## Fe2AlSi (P4/mmm, tetragonal)
hybrid DFT (HSE06) results
remark: without LO-TO splitting
top optical phonon: 406 cm-1